PBE predicts that In₃GaP₄ (P4̄m2, no. 115) (+1.6% (001) biaxial strain) has a strain normal to the (001) plane of -1.611 %.
PET-OMAD-S (machine-learned potential) gives InScN₂ (P4̄m2, no. 115) (lattice parameters set to InGaN₂ values) a lowest optical phonon at the zone centre (negative if imaginary) of 127.8 cm⁻¹.
LDA predicts that WMo₄ (R3̄m, no. 166) has a density of states within about 0.2 eV of the Fermi level of 0.844 states/eV per atom.
LDA predicts that In₃GaSe₃S (P3m1, no. 156) (+1.6% (0001) biaxial strain) (remark: without LO-TO splitting) has a top optical phonon of 274 cm⁻¹.
PBEsol gives a 2D form of Sb₂STe₂ (biaxially strained in plane by +0.75%) an energy relative to the unstrained cell of 0.822 meV/atom and a mean in-plane stress, positive in tension of 0.619 N/m.
r2SCAN gives RbK₂MnF₇ (P4/mbm, no. 127) a largest spin moment on one atom of 2.820 μB.
r2SCAN predicts that Mg₂TiGeO₆ (R3, no. 146) (at p = 20 GPa) has a change in volume of -8.573 %.
PBE+D3 predicts that In2SeS (P-6m2) has a calculated band gap of 0.37 eV.
r2SCAN predicts that Lu₂AgTl (Fm3̄m, no. 225) (at p = 6 GPa) (remark: doubtful: the pseudopotential, basis or grid may have caused an error) has a lowest optical phonon at the zone centre (negative if imaginary) of 77.91 cm⁻¹.
EAM (force field) predicts that Co₂PdNi (P2₁/m, no. 11) has a lowest optical phonon at the zone centre (negative if imaginary) of 102.1 cm⁻¹.
r2SCAN predicts that Cr₂WMoN₄ (Pmm2, no. 25) (-0.75% (001) biaxial strain) has a net moment of 0.45 μB per atom.
PBEsol predicts that In2Al3As5 (C2) (-1% biaxial strain in the (001) plane) has a hole mass (harmonic mean over directions) of 0.192 m_e, an energy relative to the unstrained cell of 1.794 meV/atom and a mean in-plane stress, positive in tension of -1.152 GPa.